Task: estimate the ωB97M-V/SMD//B3LYP-D4 result for the aqueous reaction Si(OH)2(CH3)(NHSiH3) + H2O → Si(OH)3(CH3) + SiH3(NH2) (undissociated molecules at 1 mol/L in pure water, no explicit solvent) (remark: checked against only a few measurements).
Answer: Gibbs energy of reaction at 25 °C -37.6 kJ/mol and electronic energy of reaction -25.1 kJ/mol

Q: What does r2SCAN give for an O atom (neighbours Ga at 1.78 Å (which has 4 O), In at 1.98 Å (4 O); 3.89 Å from the defect) at an O vacancy (charge +2; the missing O was bonded to 3 In and 1 Zn; nearest metals In at 2.2 Å, In at 2.4 Å, In at 2.8 Å, In at 3.3 Å and Zn at 3.5 Å) in low-density non-crystalline InGaZnO$_{4}$ (mass density 5.53 g/cm³) (remark: such values missed their lab check; a learned potential made the glass; includes a lasting rearrangement of the glass)?
A: The quadrupole coupling C_Q of ¹⁷O is -5.66 MHz and the field-gradient asymmetry η is 0.76.